Simulation summary

[HSE06 ΔSCF on r²SCAN+rVV10 geometries] dried amorphous SiO2, with strained, exposed Si and 1.4 free OH per nm², C atom (bonded to H and 2 C; one of 5 alike) of intact adsorbed PhSH, coverage 0.69 per nm² (remark: its lab check passed, but had no case like this; one small patch, and a learned potential made the glass; the surface is metastable, as it has a lower form): C 1s BE (vs. E_vac of the adsorbate-free surface, one-point calibration to experiment) = 290.82 eV